DFT results

Crystal, Space group, System, Method, Remark, Result
the reactant complex of the gas-phase abstraction RuCl2(CO)3 + CH3 → RuCl(CO)3 + CH3Cl, -, doublet, PBE0-D3(BJ)//ωB97X-D3(BJ), not checked against measurements, enthalpy at 298 K relative to the separated reactants -64.6 kJ/mol
amorphous oxide with a metal composition of In:Ga:Zn = 1:3:2, -, "O atom (bonded to 2 Ga and 1 Zn; 2.87 Å from the defect) at an O vacancy (charge 0; the missing O was bonded to 2 Ga and 1 Zn; nearest metals Ga at 1.7 Å, Ga at 1.7 Å, Zn at 2.8 Å, Ga at 3.2 Å and Ga at 3.3 Å)", r2SCAN, such values missed their lab check; a learned potential made the glass, quadrupole coupling C_Q of ¹⁷O 5.20 MHz; field-gradient asymmetry η 0.38
"α-cristobalite SiO2(101) with 4.9 single silanols per nm², then modified (added HF: 0.6 per nm²)", -, "recoil ejection of SiF from the surface, kick along the outward normal to the group SiF as a whole, which has 3 Si-O bonds to the surface and whose Si lies 3.13 Å below the highest atom, 1.63 nm² cell at 0 K, one trajectory after a recoil of 27.94 eV", r2SCAN molecular dynamics, -, largest displacement in the slab (as the SiF comes clear) 2.74 Å
oxygen interstitial defect in amorphous In-Ga-Zn oxide of metal composition In:Ga:Zn = 3:1:1, -, -, DD-PBE0, "a learned potential made the glass; not checked against measurements, and a related check on crystals missed", standard deviation over sites of the transition level (0/-2) 0.21 eV; standard deviation over sites of the transition level above valence band (0/-2) 0.19 eV
Cu (copper), Fm-3m, "(100) cleavage with Cd replacing Cu atoms at the fracture plane, 3.92 Cd atoms/nm² (1 per 4 primitive surface cells), charge-neutral supercell, cleaved between atomic layers 1.79 Å apart", r2SCAN, -, traction (at a rigid opening of 0.25 Å) 15.6 GPa; traction (at a rigid opening of 0.45 Å) 19.9 GPa; traction (at a rigid opening of 0.56 Å) 20.4 GPa; traction (at a rigid opening of 0.65 Å) 20.1 GPa; traction (at a rigid opening of 0.9 Å) 17.8 GPa; traction (at a rigid opening of 1.4 Å) 11.0 GPa
amorphous ternary oxide containing gallium and zinc in a mole ratio of 1 to 1, -, "O atom (bonded to 2 Ga and 1 Zn at 1.81 to 1.95 Å), non-defective cell, melt-quench realization 8", r2SCAN with semicore states, such values missed their lab check; a learned potential made the glass, quadrupole coupling C_Q of ¹⁷O 5.77 MHz
monoclinic HfO2(-111) ALD starting surface with 2.3 terminal hydroxyls and 2.3 bridging hydroxyls (OH) per nm², -, "reaction O-H* + Ga(NMe2)3 → O-Ga(NMe2)2* + HNMe2 (first ligand exchange), 1.31 nm² supercell", RPBE//r2SCAN+rVV10, not checked against measurements; the reference surface relaxed to a lower form; the surface rearranged as it relaxed, "adsorption energy before reaction (negative if bound) -0.42 eV; reaction energy (from the separated reactants to the separated products) -0.90 eV; reaction energy (from the separated reactants to the adsorbed products, before desorption) -0.88 eV; desorption energy of the gaseous product -0.03 eV"
N-vacancy center plus extra O in the near-interface region of the Si3N4/Si(001) structure, -, at a depth of 0.3 Å in amorphous Si3N4 from interface 1, HISS, one site in one model; one charge is only metastable; the defect moves or rebonds away from this site; includes a wider rearrangement of the stack; the same calculation in HSE06 missed its lab check, transition level above valence band of Si (0/-1) 2.62 eV